Formula  Case  Method  Remark  min E_seg vs. interstitial solute in bulk Al (E_seg < 0: segregation favored) [eV]
O in the symmetric tilt Σ3(112)/[1-10] GB of fcc Al  A = 0.78 nm² per solute  PBEsol  the same calculation in r2SCAN missed its lab check  -0.12